Simulation summary

Calculations on Zr₂CN (space group P-6m2) with DFT-r2SCAN yield a density of states N(E) averaged over approximately E_F ± 0.4 eV of 0.240 states/eV per atom.